formula, symmetry, system, method, volume per atom [Å3/atom]
PtS2SnTe2, #156, +1% biaxial strain in the (0001) plane, HSE06+D3(BJ), 23
AsLaOTa, #129, -, r2SCAN meta-GGA, 19
LuNSc2, #166, -, r2SCAN meta-GGA, 19
BaGe2Pd, #166, -, AM05, 23
AlTi2, #194, -, HSE06 hybrid DFT, 16
ordered In2S0.5Se2.5, #12, -, HSE06 hybrid DFT, 26
CaRh3Sc2, #123, -, PET-OMat-S (machine-learned potential), 18
CdSiSr2, #38, -, HSEsol, 31
Al2TeS, C2/m, -, rVV10, 27
Al2IrRh, #225, -, DFT (PBEsol), 13
Al3Mo2, #12, -, optB86b-vdW, 15
RhSr2, #225, -, r2SCAN meta-GGA, 32
Ag2Au4In, #8, -, r2SCAN+SOC, 18
ordered Sc0.5Al0.5N, #129, -, DFT (PBEsol), 10
Ag2ZnSnS4, I-42m, -, DFT-LDA, 22
AuPdTi6, #200, -, DFT (PBEsol), 16
AlAsGaIn2P3, #8, +0.5% biaxial strain in the (010) plane, r2SCAN meta-GGA, 24
LiCdSeCl, R3m, -, r2SCAN meta-GGA, 26
Ag2CsF6Rh, #148, +0.8% uniaxial strain along [11-20], PET-OMat-S (machine-learned potential), 19
Cs2GeHgSe4, #121, -2.4% uniaxial strain along [110], DFT (PBEsol), 31
F6LiLuRb2, #225, -, DFT-LDA, 14
AlTe, #166, -, rev-vdW-DF2, 31
ordered MoSe1.75S0.25, #8, -, r2SCAN+rVV10, 21
Cl4CuIn3, #121, -, mBEEF, 37